Calculated properties

According to AM05, oxygen replacing nitrogen (O_N) (site 1 of 3) in ZrNb2N3 (P-6m2, hexagonal) (1/24 substitution) has an average DOS within approximately ±0.4 eV of the Fermi level of 0.304 states/eV per atom. According to DFT-r2SCAN, a neutral aluminum monovacancy (V_Al) (site 4 of 5) in Pt2Cu4Al9 (R3, rhombohedral) (30-site supercell) has an average outward breathing displacement of the defect's nearest neighbours of -0.040 Å and a greatest distance moved by any host atom of 0.138 Å. At the DFT-r2SCAN level, a TlCoBiCl6(11-20) slab (P312, trigonal) (slab thickness = 6.7 Å) shows an E_vac − E_VBM of 6.73 eV. According to PBEsol+DMFT, the (110) surface of LiLuNiGe (F-43m) (4.3 Å film) has a long-time d-shell moment in the paramagnet (maximum over sites) of 0.000 μ_B, a maximum instantaneous local moment of a d shell of 0.977 μ_B and a QP mass enhancement of 1.058.